Sm2MoMn3Ge4 (Pm), (11-2) surface plane / r2SCAN / E_surf: 1.0 J m-2
LuMnSi (Pnma), (101) surface plane / r2SCAN / E_surf: 1.5 J m-2
WNiBe (Pnma), (111) surface plane, no spin / r2SCAN / E_surf: 3.4 J m-2
Ru3Ge7 (Im-3m), (110) surface / r2SCAN / E_surf: 1.3 J m-2
Zr2TaW2C3 (I4/mmm), (001) surface plane / r2SCAN / E_surf: 2.1 J m-2
Co2Rh (Pnma), (210) surface / PBEsol / E_surf: 2.6 J m-2
Tb4CoCd (F-43m), (331) surface, no spin / r2SCAN / E_surf: 1.2 J m-2
Ti6Fe24AlSi17 (Immm), (112) surface, no spin / r2SCAN / E_surf: 3.0 J m-2
Zr2Ti6CrMn6Fe9 (R-3m), (10-14) surface plane / r2SCAN / E_surf: 2.4 J m-2
Co3NiAlSi3 (P2_1), (001) surface plane, no spin / r2SCAN / E_surf: 2.1 J m-2
CsLiSn2 (Fd-3m), (110) surface plane / r2SCAN (remark: perhaps lowered by a distortion) / E_surf: 0.3 J m-2
Mn2RhIr (Cmmm), (110) surface plane / r2SCAN / E_surf: 2.2 J m-2
Ba3GaAs3 (Pnma), (011) surface / r2SCAN / E_surf: 0.6 J m-2
BeScON (Pca2_1), (010) surface plane / r2SCAN / E_surf: 1.1 J m-2
Mn4GaSb (P-6m2), (11-20) surface plane / r2SCAN / E_surf: 0.9 J m-2
Ag2NbSbO6 (C2/m), (11-1) surface plane / r2SCAN / E_surf: 0.8 J m-2
aluminium monoxycarbide (R-3m), (01-12) surface plane / r2SCAN / E_surf: 1.6 J m-2
Mn3Fe (P4/mmm), (211) surface plane / r2SCAN / E_surf: 2.1 J m-2
MgAl2Se4 (I-4), (101) surface plane / r²SCAN+rVV10 (remark: may be polar) / E_surf: 0.7 J m-2
TcAs4 (P-1), (1-20) surface plane / r2SCAN / E_surf: 0.9 J m-2
Mo3Mn (P4/mmm), (112) surface plane / r2SCAN / E_surf: 3.0 J m-2
potassium tantalum oxide (Pm-3m), (210) surface plane / PBEsol / E_surf: 1.1 J m-2
needle-like SrHfSe3 (Pnma), (100) surface / r²SCAN+rVV10 / E_surf: 0.7 J m-2
Hg3AsS4Cl (P6_3mc), (11-20) surface plane / r²SCAN+rVV10 / E_surf: 0.5 J m-2